Calculated properties

crystal  system  theory  remark  normal kinetic energy of the H atom at 1.51 fs [eV]  normal kinetic energy of the H atom at 3.28 fs [eV]  normal kinetic energy of the H atom at 6.06 fs [eV]  normal kinetic energy of the H atom at 11.09 fs [eV]  normal kinetic energy of the H atom at 18.79 fs [eV]
rearranged form of amorphous SiO2 with OH  recoil ejection of H from the surface, kick along the outward normal to the H atom, which has 1 H-O bond to the surface and is outermost, 1.45 nm² cell at 0 K, one trajectory after a recoil of 7.065 eV  r²SCAN molecular dynamics  a learned potential made the glass  5.73  3.01  0.96  0.29  0.17